Calculated properties

[PBEsol] La2CoHfO6 in P4/mmm: average volume per atom = 12.4 Å3/atom